First-principles data

transition-state theory on r²SCAN+rVV10 run on TiN (100), bare, RuO4 adsorbed on a full inhibitor layer of pyridine (bound by pyridine → C5H4N* + ½ H2; 4.5 per nm²), 1.78 nm² cell (remark: not checked against measurements; its electronic state is in doubt; the adsorbed precursor is ionized, so this holds only at about one per cell; with estimated vibrations) finished: Arrhenius Ea for molecular desorption at 250 °C = 1.70 eV, log10 A (s⁻¹), molecular desorption, 250 °C = 15.4, log10 k_des (k_des in s⁻¹) for desorption of the intact molecule at 150 °C = -4.9, log10 k_des (k_des in s⁻¹) for desorption of the intact molecule at 250 °C = -1.0, log10 k_des (k_des in s⁻¹) for desorption of the intact molecule at 350 °C = 1.6
transition-state theory on rev-vdW-DF2//r²SCAN+rVV10 run on clean Cu(111), (cyclopentadienyl)tris(dimethylamido)hafnium adsorbed on a full inhibitor layer of methanethiol (bound by MeSH → CH3S* + ½ H2; 6.1 per nm²), less one molecule per cell,, 1.48 nm² cell (remark: not checked against measurements; with estimated vibrations) finished: Arrhenius Ea for molecular desorption at 250 °C = 0.65 eV, log10 k_des (k_des in s⁻¹) for desorption of the intact molecule at 150 °C = 11.3, log10 k_des (k_des in s⁻¹) for desorption of the intact molecule at 250 °C = 12.8
transition-state theory on HSE06-D3(BJ)//r²SCAN+rVV10 run on amorphous SiO2 surface with a Si-CH3 density of 4.1 nm⁻², (cyclopentadienyl)tris(dimethylamido)hafnium adsorbed, 1.45 nm² cell (remark: not checked against measurements; one patch of a glass that a learned potential made; the slab may have a lower form) finished: Arrhenius Ea for molecular desorption at 250 °C = 0.78 eV, log10 k_des (k_des in s⁻¹) for desorption of the intact molecule at 150 °C = 9.3, log10 k_des (k_des in s⁻¹) for desorption of the intact molecule at 250 °C = 11.1, log10 k_des (k_des in s⁻¹) for desorption of the intact molecule at 350 °C = 12.3, log10 k_des (k_des in s⁻¹) for desorption of the intact molecule at 450 °C = 13.2
transition-state theory on optB88-vdW//r²SCAN+rVV10 run on W(110), with half a layer of O in threefold hollows (2×1), (dimethylamino)trimethylsilane adsorbed, 1.13 nm² cell (remark: not checked against measurements) finished: Arrhenius Ea for molecular desorption at 250 °C = 0.79 eV, log10 k_des (k_des in s⁻¹) for desorption of the intact molecule at 150 °C = 8.4, log10 k_des (k_des in s⁻¹) for desorption of the intact molecule at 250 °C = 10.2, log10 k_des (k_des in s⁻¹) for desorption of the intact molecule at 350 °C = 11.4, log10 k_des (k_des in s⁻¹) for desorption of the intact molecule at 450 °C = 12.3
transition-state theory on r²SCAN+rVV10 run on OH-covered Cu2O(100) (5.6 bridging OH per nm²), a model for native Cu oxide, bis(tert-butylimido)bis(dimethylamido)molybdenum adsorbed, 1.43 nm² cell (remark: not checked against measurements) finished: Arrhenius Ea for molecular desorption at 250 °C = 1.25 eV, log10 A (s⁻¹), molecular desorption, 250 °C = 20.9, log10 k_des (k_des in s⁻¹) for desorption of the intact molecule at 150 °C = 5.9, log10 k_des (k_des in s⁻¹) for desorption of the intact molecule at 250 °C = 8.8, log10 k_des (k_des in s⁻¹) for desorption of the intact molecule at 350 °C = 10.7, log10 k_des (k_des in s⁻¹) for desorption of the intact molecule at 450 °C = 12.1
transition-state theory on r²SCAN+rVV10 run on amorphous HfO2 surface with an OH density of 6.7 nm⁻², tetrakis(tert-butoxo)hafnium adsorbed on a full inhibitor layer of butylphosphonic acid (bound by BuPO3H2 + OH* → PC4H10O3* + H2O; 3.3 per nm²), less one molecule per cell,, 1.19 nm² cell (remark: not checked against measurements; crowded by its periodic images; one patch of a glass that a learned potential made; with estimated vibrations) finished: Arrhenius Ea for molecular desorption at 250 °C = 1.15 eV, log10 A (s⁻¹), molecular desorption, 250 °C = 20.8, log10 k_des (k_des in s⁻¹) for desorption of the intact molecule at 150 °C = 7.1, log10 k_des (k_des in s⁻¹) for desorption of the intact molecule at 250 °C = 9.7, log10 k_des (k_des in s⁻¹) for desorption of the intact molecule at 350 °C = 11.5
transition-state theory on r²SCAN+rVV10 run on amorphous Al2O3 surface with an OH density of 7.2 nm⁻², bis(cyclopentadienyl)dimethylhafnium adsorbed, 1.11 nm² cell (remark: not checked against measurements; includes a surface proton's move; one patch of a glass that a learned potential made; the slab has a lower form) finished: Arrhenius Ea for molecular desorption at 250 °C = 0.87 eV, log10 A (s⁻¹), molecular desorption, 250 °C = 19.8, log10 k_des (k_des in s⁻¹) for desorption of the intact molecule at 150 °C = 9.3, log10 k_des (k_des in s⁻¹) for desorption of the intact molecule at 250 °C = 11.3, log10 k_des (k_des in s⁻¹) for desorption of the intact molecule at 350 °C = 12.7
transition-state theory on rev-vdW-DF2//r²SCAN+rVV10 run on amorphous Si3N4, surface groups: 4.3 NH2/nm² + 4.3 NH/nm², chlorotrimethylsilane adsorbed, 1.16 nm² cell (remark: not checked against measurements; one patch of a glass that a learned potential made; the slab has a lower form) finished: Arrhenius Ea for molecular desorption at 250 °C = 0.41 eV, log10 k_des (k_des in s⁻¹) for desorption of the intact molecule at 150 °C = 11.2, log10 k_des (k_des in s⁻¹) for desorption of the intact molecule at 250 °C = 12.2, log10 k_des (k_des in s⁻¹) for desorption of the intact molecule at 350 °C = 12.8